PBE0-D3(BJ)//ωB97X-D3(BJ) gives the gas-phase electron-impact dissociative ionization e + MoOBr3 → MoBr3⁺ + O + 2e (remark: not checked against measurements) a thermochemical threshold energy at 0 K of 14.52 eV.
ωB97M-V//ωB97X-D3(BJ) gives the gas-phase dissociative ionization e⁻ + Ge(OH)(Me-amd) → Ge(Me-amd)⁺ + OH + 2 e⁻ (Me-amd: N,N'-dimethylacetamidinato) (remark: not checked against measurements) a thermochemical threshold energy at 0 K of 9.77 eV.
PBE0-D3(BJ)//ωB97X-D3(BJ) gives electron-attachment-induced CO loss from gas-phase ScCl3(CO) giving ScCl3⁻ (remark: not checked against measurements) a thermochemical threshold energy at 0 K of -1.17 eV.
ωB97M-V//ωB97X-D3(BJ) predicts that the gas-phase dissociative electron attachment e⁻ + SnF(dmamp) → SnF + dmamp⁻ (dmamp: 1-dimethylamino-2-methyl-2-propoxo) (remark: not checked against measurements) has a thermochemical threshold energy at 0 K of 2.39 eV.
B2GP-PLYP-D3(BJ)//ωB97X-D3(BJ) predicts that the gas-phase dissociative electron attachment e⁻ + AlCl2(NH2) → AlCl2 + NH2⁻ (remark: not checked against measurements) has a thermochemical threshold energy at 0 K of 3.89 eV.
PBE0-D3(BJ)//ωB97X-D3(BJ) gives the gas-phase electron-impact dissociative ionization e + BCl2(NSi2H6) → BCl(NSi2H6)⁺ + Cl + 2e (remark: not checked against measurements) a thermochemical threshold energy at 0 K of 11.33 eV.
PBE0-D3(BJ)//ωB97X-D3(BJ) gives the reaction C6F14(g) + e⁻ → CF3CFCF2CF2CF2CF3⁺(g, rearranged) + F⁻(g) + e⁻ (parent molecule: perfluorohexane) (remark: not checked against measurements) a thermochemical threshold energy at 0 K of 10.94 eV.
PBE0-D3(BJ)//ωB97X-D3(BJ) predicts that the gas-phase dissociative electron attachment e⁻ + MoMe(CO)3 → Mo(CO)3⁻ + CH3 (remark: not checked against measurements) has a thermochemical threshold energy at 0 K of 0.39 eV.
PBE0-D3(BJ)//ωB97X-D3(BJ) predicts that the gas-phase ion-pair formation e⁻ + SiMe3F → SiMe3⁺ + F⁻ + e⁻ (remark: not checked against measurements) has a thermochemical threshold energy at 0 K of 9.62 eV.
ωB97M-V//ωB97X-D3(BJ) predicts that the gas-phase electron-impact dissociative ionization e + SnH3(SiH3) → SnH2(SiH3)⁺ + H + 2e (remark: not checked against measurements) has a thermochemical threshold energy at 0 K of 10.27 eV.
r²SCAN-D4//ωB97X-D3(BJ) predicts that the gas-phase reaction e + RuO2(OH)2 → RuO(OH)2 + O⁺ + 2e (remark: not checked against measurements; a ground state's spin is unsure) has a thermochemical threshold energy at 0 K of 18.29 eV.
PBE0-D3(BJ)//ωB97X-D3(BJ) predicts that C⁺ production in the gas phase through e⁻ + CH → C⁺ + H + 2e⁻ (remark: not checked against measurements) has a thermochemical threshold energy at 0 K of 14.92 eV.
PBE0-D3(BJ)//ωB97X-D3(BJ) predicts that the gas-phase ion-pair formation e⁻ + InF(NH2)2 → InF(NH2)⁺ + NH2⁻ + e⁻ (remark: not checked against measurements) has a thermochemical threshold energy at 0 K of 10.05 eV.
ωB97M-V//ωB97X-D3(BJ) gives the gas-phase dissociative ionization e⁻ + GaH2(OSiMe3) → GaH(OSiMe3) + H⁺ + 2 e⁻ (remark: not checked against measurements) a thermochemical threshold energy at 0 K of 16.78 eV.
CCSD(T)//ωB97X-D3(BJ) predicts that the gas-phase dissociative ionization e⁻ + InCl(OiPr) → InCl + OiPr⁺ (rearranged) + 2 e⁻ (remark: not checked against measurements) has a thermochemical threshold energy at 0 K of 6.84 eV.
r²SCAN-D4//ωB97X-D3(BJ) gives the gas-phase ion-pair formation e⁻ + GaHCl2 → GaCl2⁺ + H⁻ + e⁻ (remark: not checked against measurements) a thermochemical threshold energy at 0 K of 10.76 eV.
CCSD(T)//ωB97X-D3(BJ) gives the gas-phase dissociative electron attachment e⁻ + Rh(chd) → Rh⁻ + chd (chd: 1,3-cyclohexadiene) (remark: not checked against measurements; some of this molecule's thresholds have a large triples correction; an atom's spin-orbit lowering may be too small) a thermochemical threshold energy at 0 K of 0.99 eV.
ωB97M-V//ωB97X-D3(BJ) predicts that the gas-phase dissociative electron attachment e⁻ + Mo(EtCp)(CO)2(NO) → Mo(EtCp)(CO)(NO)⁻ + CO (remark: not checked against measurements) has a thermochemical threshold energy at 0 K of 0.58 eV.
r²SCAN-D4//ωB97X-D3(BJ) predicts that the gas-phase electron-impact dissociative ionization e + POBr2 → PBr2⁺ + O + 2e (remark: not checked against measurements) has a thermochemical threshold energy at 0 K of 13.49 eV.
B2GP-PLYP-D3(BJ)//ωB97X-D3(BJ) predicts that the gas-phase ion-pair formation e⁻ + Ir(Me-amd)(CO)2 → Ir(Me-amd)(CO)⁻ (rearranged) + CO⁺ + e⁻ (Me-amd: N,N'-dimethylacetamidinato) (remark: not checked against measurements) has a thermochemical threshold energy at 0 K of 15.69 eV.
r²SCAN-D4//ωB97X-D3(BJ) predicts that the gas-phase dissociative ionization e⁻ + AlH(NEtMe2) → AlH + NEtMe2⁺ + 2 e⁻ (remark: not checked against measurements) has a thermochemical threshold energy at 0 K of 8.14 eV.
r²SCAN-D4//ωB97X-D3(BJ) predicts that the gas-phase electron-impact dissociative ionization e + CrO2F → CrO2⁺ + F + 2e (remark: not checked against measurements; the double hybrid and the other functionals disagree) has a thermochemical threshold energy at 0 K of 14.88 eV.
B2GP-PLYP-D3(BJ)//ωB97X-D3(BJ) gives the gas-phase dissociative electron attachment e⁻ + WCl5(SMe) → WCl4(SMe)⁻ + Cl (remark: not checked against measurements) a thermochemical threshold energy at 0 K of -0.83 eV.
B2GP-PLYP-D3(BJ)//ωB97X-D3(BJ) gives the gas-phase dissociative ionization e⁻ + GaCl2(OiPr) → GaCl2 + OiPr⁺ (rearranged) + 2 e⁻ (remark: not checked against measurements) a thermochemical threshold energy at 0 K of 9.43 eV.